Computed values

B1 MgO, H–Ga complex (Hᵢ–Ga(Mg)), charge +1, spin 1/2, about C4v symmetry, nucleus: O with 1 Ga at 1.85 Å and 5 Mg at 2.11 to 2.17 Å, 3.55 Å from the atom with the most spin | hybrid DFT (HSE06) (remark: this charge is never the stable one) | Fermi contact hyperfine coupling a_iso of ¹⁷O: -6.06 MHz | ¹⁷O dipolar hyperfine coupling T (A∥ = a_iso + 2T): -1.39 MHz | quadrupolar coupling constant χ of oxygen-17: -2.90 MHz | asymmetry parameter η: 0.00 | spin density integrated over the atom's Voronoi cell: 0.005 electrons | s-orbital spin population in the atom's PAW sphere: 0.001 electrons
monoclinic O₂Zr in P2₁/c, vacancy–Si complex (V(O)–Si(Zr)), charge +1, spin 1/2, on the O site with 3 Zr at a mean 2.09 Å, about C1 symmetry, nucleus: O with 1 Si at 1.68 Å and 2 Zr at 2.20 to 2.24 Å, 3.78 Å from the atom with the most spin | DD-PBE0 on HSE06 geometries (remark: this charge is never the stable one) | Fermi contact hyperfine coupling a_iso of ¹⁷O: -5.17 MHz | ¹⁷O dipolar hyperfine coupling T (A∥ = a_iso + 2T): -1.30 MHz | quadrupolar coupling constant χ of oxygen-17: -4.23 MHz | spin density integrated over the atom's Voronoi cell: 0.018 electrons